DFT results

Formula; Space group; System; Functional; Remark; Conduction-band effective mass [mₑ]
K₂Rb₂TeSe; Imma; -; r2SCAN meta-GGA; -; 0.32
InGa₃N₄; R3m; applied [0001]–[1-100] shear of +4.5%; r2SCAN meta-GGA; -; 0.12
Ga₄AlP₅; R3m; biaxially strained by +1.6% in the (0001) plane; DFT (PBEsol); doubtful; 0.19
KLiZnTe₂; I-4m2; -; DFT-LDA; -; 0.15
BaAg₂SiS₃Se; Cmm2; -; DFT-LDA; -; 0.19
LiLuNiPb; F-43m; -; DFT (PBEsol); -; 0.66
ZnSnAsP; I2₁2₁2₁; uniaxial strain ∥ [100]: +3.6%; HSE06 hybrid DFT; -; 0.07
Sr₄CaTe₅; R-3m; -; TM; -; 0.36
C₄H₉N; P2₁/c; -; HSE06+D3; -; 1.24
RbCrSe₂O₈; P-3; -; vdW-DF2; doubtful; 2.89
RbLiH₂Br₂Cl₂; C2; uniaxial strain ∥ [010]: +1.2%; HSE06 hybrid DFT; -; 0.44
BaAl2TiO6; R32; -; DFT (PBEsol); -; 1.05
C₄H₁₁NO₂; P2₁/c; at 1.5 GPa; HSE06+D3(BJ); -; 1.13
C₅FeO₅; C2/c; biaxially strained by +1% in the (001) plane; DFT-LDA; -; 4.98
C₃₀H₁₂O₄; P-1; at 8 GPa; non-SCC DFTB+LJ (tight binding); doubtful; 2.78
Zn₆MnO₈; Fm-3m; -; r2SCAN meta-GGA; -; 1.07